We ran PBEsol (partly with r2SCAN force constants) + T-matrix and Boltzmann transport on Zr on Hf's site in monoclinic HfO2 in P21/c (neutral, averaged over directions) (remark: the same calculation in r2SCAN missed its lab check; the host's anharmonic force constants fit less well than usual) and found that its phononic thermal conductivity at room temperature with 1 × 10¹⁷ defects per cubic centimeter is 13.1 W/mK, its phononic thermal conductivity at room temperature with 1 × 10¹⁸ defects per cubic centimeter is 13.1 W/mK, its κ$_L$ at room temperature with 1 × 10¹⁹ defects/cm³ is 13.1 W/mK, its lattice thermal conductivity at room temperature for a defect concentration of 1 × 10²⁰ cm⁻³ is 12.7 W/mK and its phonon heat conductivity for 1 × 10²¹ defects per cubic centimeter at room temperature is 10.5 W/mK.
We ran HSE06 on r2SCAN+rVV10 geometries on a free-standing (110) film of 4 cation layers cut from tetragonal (P42/nmc) Hf0.5Zr0.5O2 (indexed on a 3.6 × 3.6 × 5.2 Å cell, Hf and Zr in alternate planes, with 2 H2O taken up on each face per 26 Å² cell) (remark: this method missed its lab check; sensitive to the arrangement of H; the k-mesh can miss a band edge) and found that its average bulk-referenced IP of the two surfaces is 6.61 eV.